First-principles data

CuHg2GaSe4 (I-4) (+1.5% shear strain between [110] and [001]) was studied in GGA-PBEsol, where its E_strain equals 0.499 meV/atom and its shear stress equals 0.433 GPa. Zr3Ti2Ag (P4/mmm) was studied in HISS, where its theoretical electronic band gap equals 0.0 eV. Sr2SF2 (I4/mmm) was studied in r²SCAN, where its largest normal-mode wavenumber at the simulation cell's Brillouin-zone center equals 335.3 1/cm. silver aluminate (AgAlO2) (I-42d) was studied in HSE, where its theoretical E_g^dir equals 2.644 eV.